LDA predicts that the (11-20) surface of Mg3Pd [P63/mmc] (6.9 Å film) has a vacuum work function of 4.00 eV. r2SCAN+SOC predicts that a (101)-oriented tetragonal PdAgSn4 surface [P4/mmm, #123] (t_film = 15.1 Å) has a vacuum work function of 4.29 eV. PBEsol gives a (10-10)-oriented hexagonal La2RuIr3 surface [P63/mmc, #194] (t_film = 4.7 Å) a vacuum work function of 2.75 eV. r2SCAN predicts that a (100)-oriented tetragonal LaTiGe surface [P4/nmm, #129] (t_film = 6.2 Å) (remark: doubtful) has a vacuum work function of 3.30 eV. HSE06 gives a (100)-oriented tetragonal Mg2ZrRh surface [I4/mmm, #139] (t_film = 6.4 Å) a vacuum work function of 3.70 eV. HISS predicts that the (100) surface of PtIn5 [P21/m] (12.5 Å film) has a vacuum work function of 4.25 eV. TASK predicts that a (10-10)-oriented trigonal In2GaN3 surface [P-3m1, #164] (t_film = 5.5 Å) has a vacuum work function of 5.09 eV. LDA gives a (101) film of CaCu4Zn2 (about 8 Å thick (on the ordered crystal's own axes), with Au for the outermost Cu) a vacuum work function of 5.01 eV. r2SCAN gives a (11-20)-oriented slab of Y4PdCu2Zn (~7 Å thick ({110} of the parent cubic lattice), outermost Cu replaced by Au) a vacuum work function of 3.43 eV. r2SCAN predicts that a (110)-oriented tetragonal LaNi2GeSb surface [P4/nmm, #129] (t_film = 8.6 Å) has a vacuum work function of 4.04 eV. r2SCAN-L gives a (101)-oriented tetragonal Rh4Ni surface [I4/m, #87] (t_film = 9.4 Å) a vacuum work function of 4.55 eV. r2SCAN predicts that a (001)-oriented orthorhombic Sr2Au surface [Pnnm, #58] (t_film = 11.2 Å) has a vacuum work function of 2.69 eV.